Simulation summary

Calculations on the gas-phase dissociative ionization e⁻ + SnF(dmamp) → Sn(dmamp) + F⁺ + 2 e⁻ (dmamp: 1-dimethylamino-2-methyl-2-propoxo) with ωB97M-V//ωB97X-D3(BJ) (remark: not checked against measurements) yield a minimum energy thermochemically required for the reaction at 0 K of 22.96 eV.
With B2GP-PLYP-D3(BJ)//ωB97X-D3(BJ), we obtain for the formation of the Mg(NH₂)⁺/F⁻ ion pair in electron collisions with free MgF(NH₂) molecules (remark: not checked against measurements) a minimum energy thermochemically required for the reaction at 0 K of 9.80 eV.
Calculations on the gas-phase dissociative electron attachment e⁻ + InMe2(NH3) → InMe(NH3) + CH3⁻ with B2GP-PLYP-D3(BJ)//ωB97X-D3(BJ) (remark: not checked against measurements) yield a minimum energy thermochemically required for the reaction at 0 K of 1.21 eV.
With PBE0-D3(BJ)//ωB97X-D3(BJ), we obtain for the gas-phase dissociative ionization e⁻ + mmp → CH3OCH2C(CH3)2 + O⁺ + 2 e⁻ (parent molecule: 1-methoxy-2-methyl-2-propoxyl radical) (remark: not checked against measurements) a minimum energy thermochemically required for the reaction at 0 K of 17.75 eV.
Calculations on the gas-phase dissociative electron attachment e⁻ + SiOF → SiO + F⁻ with ωB97M-V//ωB97X-D3(BJ) (remark: not checked against measurements) yield a minimum energy thermochemically required for the reaction at 0 K of 0.14 eV.
With CCSD(T)//ωB97X-D3(BJ), we obtain for the NCO⁻ + SiH₃ fragmentation channel in DEA to gaseous SiH₃(NCO) (remark: not checked against measurements) a minimum energy thermochemically required for the reaction at 0 K of 1.38 eV.
Calculations on electron-attachment-induced dissociation of gaseous AuBr into Br⁻ and a neutral gold atom with B2GP-PLYP-D3(BJ)//ωB97X-D3(BJ) (remark: not checked against measurements) yield a minimum energy thermochemically required for the reaction at 0 K of -0.68 eV.
Calculations on the gas-phase dissociative electron attachment e⁻ + GaMe2(OEt) → GaMe2⁻ + OEt with PBE0-D3(BJ)//ωB97X-D3(BJ) (remark: not checked against measurements; a structure keeps a stray imaginary mode) yield a minimum energy thermochemically required for the reaction at 0 K of 2.95 eV.
Calculations on the formation of the MoF₄Cl⁺/Cl⁻ ion pair in electron collisions with free MoF₄Cl₂ molecules with ωB97M-V//ωB97X-D3(BJ) (remark: not checked against measurements) yield a minimum energy thermochemically required for the reaction at 0 K of 7.89 eV.
Calculations on the reaction CF₃CH₂CH₃(g) + e⁻ → CF₃CH₂CH₂⁻(g) + H(g) (parent molecule: 1,1,1-trifluoropropane) with B2GP-PLYP-D3(BJ)//ωB97X-D3(BJ) (remark: not checked against measurements) yield a minimum energy thermochemically required for the reaction at 0 K of 3.78 eV.
With PBE0-D3(BJ)//ωB97X-D3(BJ), we obtain for the gas-phase dissociative electron attachment e⁻ + RhCp(NH3) → Rh(NH3)⁻ + Cp (remark: not checked against measurements) a minimum energy thermochemically required for the reaction at 0 K of 3.05 eV.
With r2SCAN-D4//ωB97X-D3(BJ), we obtain for the gas-phase dissociative electron attachment e⁻ + RuOCl3 → RuCl3⁻ + O (remark: not checked against measurements) a minimum energy thermochemically required for the reaction at 0 K of 1.13 eV.
Calculations on the gas-phase dissociative ionization e⁻ + AcOEt → OAc⁺ (rearranged) + C2H5 + 2 e⁻ (parent molecule: ethyl acetate) with CCSD(T)//ωB97X-D3(BJ) yield a minimum energy thermochemically required for the reaction at 0 K of 11.47 eV.
With r2SCAN-D4//ωB97X-D3(BJ), we obtain for the gas-phase dissociative electron attachment e⁻ + SiMe2(iPr) → SiMe2⁻ + iPr (remark: not checked against measurements) a minimum energy thermochemically required for the reaction at 0 K of 1.75 eV.
Calculations on the gas-phase dissociative electron attachment e⁻ + TiCpBr2 → TiCpBr + Br⁻ with r2SCAN-D4//ωB97X-D3(BJ) (remark: not checked against measurements) yield a minimum energy thermochemically required for the reaction at 0 K of 0.60 eV.
Calculations on the gas-phase dissociative electron attachment e⁻ + Ti(C5Me5) → Ti⁻ + C5Me5 with ωB97M-V//ωB97X-D3(BJ) (remark: not checked against measurements; a ground state's spin is unsure) yield a minimum energy thermochemically required for the reaction at 0 K of 3.08 eV.
With r2SCAN-D4//ωB97X-D3(BJ), we obtain for the gas-phase dissociative electron attachment e⁻ + NiCpH → NiCp + H⁻ (remark: not checked against measurements) a minimum energy thermochemically required for the reaction at 0 K of 2.45 eV.
With PBE0-D3(BJ)//ωB97X-D3(BJ), we obtain for dissociative electron ionisation of isolated Ge(SH)₂ (products: Ge(SH), SH⁺, 2 e⁻) (remark: not checked against measurements) a minimum energy thermochemically required for the reaction at 0 K of 13.63 eV.
With r2SCAN-D4//ωB97X-D3(BJ), we obtain for the gas-phase dissociative electron attachment e⁻ + LaMeCl2 → LaCl2⁻ + CH3 (remark: not checked against measurements) a minimum energy thermochemically required for the reaction at 0 K of 1.37 eV.
Calculations on the electron-induced loss of a singly charged fluorine cation from gas-phase SiH₂FCl leaving neutral SiH₂Cl and 2 free electrons with r2SCAN-D4//ωB97X-D3(BJ) (remark: not checked against measurements) yield a minimum energy thermochemically required for the reaction at 0 K of 23.94 eV.
With ωB97M-V//ωB97X-D3(BJ), we obtain for the gas-phase ion-pair formation e⁻ + SbH2(NHMe) → SbH2⁻ + NHMe⁺ (rearranged) + e⁻ (remark: not checked against measurements) a minimum energy thermochemically required for the reaction at 0 K of 6.90 eV.
With CCSD(T)//ωB97X-D3(BJ), we obtain for the gas-phase dissociative ionization e⁻ + GeH2(vinyl) → GeH2 + C2H3⁺ + 2 e⁻ (remark: not checked against measurements) a minimum energy thermochemically required for the reaction at 0 K of 11.18 eV.
Calculations on the gas-phase ion-pair formation e⁻ + RuCpH(CO)2 → RuH(CO)2⁺ + Cp⁻ + e⁻ with PBE0-D3(BJ)//ωB97X-D3(BJ) (remark: not checked against measurements) yield a minimum energy thermochemically required for the reaction at 0 K of 10.19 eV.
With B2GP-PLYP-D3(BJ)//ωB97X-D3(BJ), we obtain for the dipolar dissociation (DD) channel e⁻ + ClCN → [CN]⁻ + Cl⁺ + e⁻ (gas phase) (parent molecule: cyanogen chloride) (remark: not checked against measurements) a minimum energy thermochemically required for the reaction at 0 K of 13.37 eV.
With ωB97M-V//ωB97X-D3(BJ), we obtain for electron-impact dissociative attachment of BH₂(CO) gas forming BH(CO) and H⁻ (remark: not checked against measurements) a minimum energy thermochemically required for the reaction at 0 K of 3.05 eV.
Calculations on the gas-phase dissociative ionization e⁻ + LaCl2(SMe) → LaCl(SMe) + Cl⁺ + 2 e⁻ with ωB97M-V//ωB97X-D3(BJ) (remark: not checked against measurements) yield a minimum energy thermochemically required for the reaction at 0 K of 18.45 eV.
Calculations on the gas-phase dissociative ionization e⁻ + TeMe(SMe) → Te(SMe)⁺ + CH3 + 2 e⁻ with PBE0-D3(BJ)//ωB97X-D3(BJ) (remark: not checked against measurements; a ground state's spin is unsure) yield a minimum energy thermochemically required for the reaction at 0 K of 10.25 eV.
Calculations on the gas-phase dissociative electron attachment e⁻ + TaF4(OiPr) → TaF3(OiPr)⁻ + F with ωB97M-V//ωB97X-D3(BJ) (remark: not checked against measurements) yield a minimum energy thermochemically required for the reaction at 0 K of 4.57 eV.
Calculations on the gas-phase dissociative electron attachment e⁻ + GeMe(SiH3) → Ge(SiH3) + CH3⁻ with ωB97M-V//ωB97X-D3(BJ) (remark: not checked against measurements) yield a minimum energy thermochemically required for the reaction at 0 K of 2.60 eV.
With B2GP-PLYP-D3(BJ)//ωB97X-D3(BJ), we obtain for the electron-induced loss of a singly charged chlorine cation from gas-phase GeCl₂(CO) leaving neutral GeCl(CO) and 2 free electrons (remark: not checked against measurements) a minimum energy thermochemically required for the reaction at 0 K of 16.66 eV.
With ωB97M-V//ωB97X-D3(BJ), we obtain for the gas-phase dissociative electron attachment e⁻ + YMeCl2 → YCl2⁻ + CH3 (remark: not checked against measurements) a minimum energy thermochemically required for the reaction at 0 K of 1.38 eV.
Calculations on the gas-phase dissociative electron attachment e⁻ + Zr(MeCp)Me → ZrMe⁻ + MeCp with r2SCAN-D4//ωB97X-D3(BJ) (remark: not checked against measurements) yield a minimum energy thermochemically required for the reaction at 0 K of 3.71 eV.